| Crystal | System | Theory | Remark | Oxygen 1s core-level binding energy minus its mean value in the film without defects [eV] |
|---|---|---|---|---|
| amorphous InGaZnO4 cooled from the melt at 3 K/ps | O atom (neighbours Ga at 1.85 Å (which has 4 O), Ga at 1.88 Å (4 O), Ga at 1.89 Å (4 O)), defect-free quenched configuration #5 | r2SCAN ΔSCF | not checked against measurements; a learned potential made the glass | 0.58 |